Simulation summary

hybrid DFT (HSE06) run on Ge adsorbed on free-standing single-layer 2H-WS2 finished: most stable charge with Fermi level in mid gap = 0.00 e, highest stable charge = 1 e, lowest stable charge = 0.00 e
r²SCAN+rVV10 run on Sb on In's site beside a vacancy of Se in free-standing monolayer InSe finished: most stable charge with Fermi level in mid gap = 0.00 e
rev-vdW-DF2 run on Te-substitutional Au in freestanding ML 2H-MoTe2 finished: most stable charge with Fermi level in mid gap = 0.00 e
hybrid DFT (HSE06) run on Si atom occupying the N lattice site of a freestanding h-BN single layer finished: most stable charge with Fermi level in mid gap = 0.00 e, highest stable charge = 1 e, lowest stable charge = -1 e
hybrid DFT (HSE06) run on interstitial Mo inside the layer in free-standing monolayer 2H-MoSe2 finished: most stable charge with Fermi level in mid gap = 0.00 e, highest stable charge = 1 e, lowest stable charge = -1 e
r²SCAN+rVV10 run on substitutional N at the S site in a freestanding 2H-MoS2 monolayer under a tensile biaxial strain of 4% finished: most stable charge with Fermi level in mid gap = 0.00 e
hybrid DFT (HSE06) run on Al adsorbed on free-standing single-layer 2H-WSe2 finished: most stable charge with Fermi level in mid gap = 1 e, highest stable charge = 1 e, lowest stable charge = 0.00 e
r²SCAN+rVV10 run on C interstitial inside the layer of free-standing monolayer 1T-HfS2 (remark: a further charge may be stable) finished: most stable charge with Fermi level in mid gap = 0.00 e
rev-vdW-DF2 run on Sn_Se point defect in suspended monolayer 1T-PtSe2 finished: most stable charge with Fermi level in mid gap = 0.00 e
dielectric-dependent range-separated hybrid r²SCAN run on Ga_S in free-standing monolayer GaS finished: most stable charge with Fermi level in mid gap = 0.00 e, highest stable charge = 1 e, lowest stable charge = -1 e
hybrid DFT (HSE06) run on O on an outer site of N in free-standing monolayer MoSi2N4 finished: most stable charge with Fermi level in mid gap = 1 e, highest stable charge = 1 e, lowest stable charge = 0.00 e
hybrid DFT (HSE06) run on an adatom of Cl on free-standing monolayer SnS (puckered) finished: most stable charge with Fermi level in mid gap = -1 e, highest stable charge = 1 e, lowest stable charge = -1 e
hybrid DFT (HSE06) run on F adatom on free-standing monolayer black phosphorus finished: most stable charge with Fermi level in mid gap = 0.00 e, highest stable charge = 1 e, lowest stable charge = -1 e
r²SCAN+rVV10 run on Se_S point defect in suspended monolayer 1T-SnS2 finished: most stable charge with Fermi level in mid gap = 0.00 e
r²SCAN+rVV10 run on single-atom F adsorbate on the S face of unsupported Janus 2H MoSSe monolayer finished: most stable charge with Fermi level in mid gap = 0.00 e